Simulation summary

Q: What does rev-vdW-DF2 give for Mo(CO)2* on Mo(110)?
A: The net Bader charge on the adsorbate is -1.83 e, the work function change on adsorption (one adsorbate per 1.12 nm²) is -0.12 eV and the highest harmonic wavenumber of the adsorbate is 1153 cm-1.

Q: What does r2SCAN+rVV10 give for SiH(NMe2)3 adsorbed on bare Si(100), with buckled dimers (p(2×2)) (molecular adsorption, coverage 0.85 nm⁻²) (remark: at best metastable, as a reacted form is lower in r2SCAN+rVV10)?
A: The net Bader charge on the adsorbate is -0.10 e and the vacuum level shift on adsorption is -2.18 eV.

Task: estimate the r2SCAN+rVV10 result for SiCl<sub>2</sub> adsorbed on the Ru(0001)(2×2)-O surface with O in hcp hollows at 1/4 ML (molecular adsorption, coverage 0.99 nm⁻²) (remark: a bond of the surface opens).
Answer: net Bader charge on the adsorbate 0.89 e and work function change on adsorption 0.18 eV

Task: estimate the rev-vdW-DF2 result for Si/Ti-terminated Ti<sub>5</sub>Si<sub>3</sub>(0001) with adsorbed SiHCl (remark: the program warned about an electronic state).
Answer: net Bader charge on the adsorbate -0.96 e, work function change on adsorption (one adsorbate per 1.44 nm²) 0.22 eV and highest harmonic wavenumber of the adsorbate 1674 cm-1

Q: What does rev-vdW-DF2 give for CH<sub>3</sub>CHC on the Si-terminated (110) surface of Mo<sub>5</sub>Si<sub>3</sub>?
A: The net Bader charge on the adsorbate is -1.11 e, the work function change on adsorption (one adsorbate per 1.01 nm²) is -0.38 eV and the highest harmonic wavenumber of the adsorbate is 3020 cm-1.

Q: What does r2SCAN+rVV10 give for atomic O adsorbed on graphite(0001) (coverage 0.77 per nm²)?
A: The net Bader charge on the adsorbate is -0.87 e, the work function change on adsorption is 0.29 eV and the magnitude of the adsorbate's Hirshfeld spin moment is 0.00 μB.

Task: estimate the rev-vdW-DF2 result for Al/Sc-terminated Al<sub>3</sub>Sc(111) with adsorbed CH<sub>3</sub>C(CH<sub>2</sub>)CH<sub>2</sub>.
Answer: net Bader charge on the adsorbate -0.74 e, work function change on adsorption (one adsorbate per 1.16 nm²) -0.44 eV and highest harmonic wavenumber of the adsorbate 3125 cm-1

Task: estimate the rev-vdW-DF2 result for Ta((CH3)3CN)N adsorbed on N-terminated ε-TaN(10-11).
Answer: net Bader charge on the adsorbate -0.52 e, work function change on adsorption (one adsorbate per 1.12 nm²) -0.91 eV and highest harmonic wavenumber of the adsorbate 3026 cm-1

Q: What does r2SCAN+rVV10 give for AsH<sub>3</sub> on the clean rutile SnO<sub>2</sub>(110) surface (molecular adsorption, coverage 0.78 nm⁻²) (remark: at best metastable, as a reacted form is lower in r2SCAN+rVV10)?
A: The net Bader charge on the adsorbate is 0.26 e and the vacuum level shift on adsorption is -0.83 eV.

Task: estimate the r2SCAN+rVV10 result for ZnEt2 adsorbed on hydroxylated α-Al2O3(0001), with 15.3 bridging OH per nm² (molecular adsorption, coverage 0.73 nm⁻²).
Answer: net Bader charge on the adsorbate -0.03 e and vacuum level shift on adsorption 0.50 eV

Q: What does r2SCAN+rVV10 give for HF adsorbed on GaN(0001), with OH on three in four of the top Ga atoms and H2O on the rest (coverage 0.95 per nm², intact) (remark: the slab has an unscreened polarization field; the surface is metastable, as it has a lower form)?
A: The net Bader charge on the adsorbate is -0.09 e and the vacuum level shift on adsorption is 0.31 eV.

Task: estimate the rev-vdW-DF2 result for Al/Co-terminated CoAl(110) with adsorbed CH<sub>3</sub>C(N)NC (remark: the program warned about an electronic state).
Answer: net Bader charge on the adsorbate -1.63 e, work function change on adsorption (one adsorbate per 0.91 nm²) -0.35 eV and highest harmonic wavenumber of the adsorbate 3051 cm-1

Q: What does rev-vdW-DF2 give for CCHC on CN/Rh(111) at a precoverage of 2.0 CN/nm² (supercell area of 1.01 nm²)?
A: The net Bader charge on the adsorbate is -0.54 e, the work function change on adsorption is -0.10 eV and the highest harmonic wavenumber of the adsorbate is 3047 cm-1.

Q: What does rev-vdW-DF2 give for CH2OH adsorbed on Mo/Si-terminated tetragonal MoSi2(110)?
A: The net Bader charge on the adsorbate is -0.64 e, the work function change on adsorption (one adsorbate per 1.25 nm²) is -0.30 eV and the highest harmonic wavenumber of the adsorbate is 3580 cm-1.

Q: What does r2SCAN+rVV10 give for benzaldehyde adsorbed on bare Cu(111) (molecular adsorption, coverage 1.14 nm⁻²)?
A: The net Bader charge on the adsorbate is -0.60 e and the work function change on adsorption is -0.99 eV.

Q: What does rev-vdW-DF2 give for Pt(acac) adsorbed on Si-terminated PtSi(011) (axes b < a < c) (acac: acetylacetonate)?
A: The net Bader charge on the adsorbate is -1.80 e, the work function change on adsorption (one adsorbate per 1.58 nm²) is -0.62 eV and the highest harmonic wavenumber of the adsorbate is 3077 cm-1.